Calculated properties

a free-standing (100) film of 8 cation layers cut from tetragonal (P42/nmc) HfO2, indexed on a 3.6 × 3.6 × 5.2 Å cell, 2×1 cell, bare / r²SCAN+rVV10 (remark: not checked against measurements; it may have no barrier to the lower form; only metastable) / out-of-plane distance between metal-ion layers 1 and 2, numbered from the termination with the higher vacuum level 1.612 Å / out-of-plane distance between metal-ion layers 2 and 3, numbered from the termination with the higher vacuum level 1.918 Å / out-of-plane distance between metal-ion layers 3 and 4, numbered from the termination with the higher vacuum level 1.767 Å / out-of-plane distance between metal-ion layers 4 and 5, numbered from the termination with the higher vacuum level 1.824 Å / out-of-plane distance between metal-ion layers 5 and 6, numbered from the termination with the higher vacuum level 1.757 Å / out-of-plane distance between metal-ion layers 6 and 7, numbered from the termination with the higher vacuum level 1.934 Å